Q: What does MS2 give for Rb2ZnSnTe4 [I-42m] (remark: doubtful: it includes the strain energy of another functional's geometry)?
A: The energy of formation is -0.66 eV per atom.